First-principles data

Sr-ended strontium zirconate (101) covered by rhodium(001) by r2SCAN+rVV10 -> equilibrium interface separation deq 2.27 Å